DFT results

DFT (PBEsol) predicts that Al3Sc(111)/WC-type TaN(0001) CSL heterointerface (N-terminated TaN) with interstitial F (1 solute per 0.87 nm², 1:4 surface unit cell match, twist angle 0°, TaN strain -1.6% and -1.6%) (remark: not checked against measurements; an idealized interface, with no sites tried inside the TaN) has a ΔE_seg for the preferred segregation site, vs an interstitial site in bulk Al3Sc (<0 = bound) of -0.98 eV.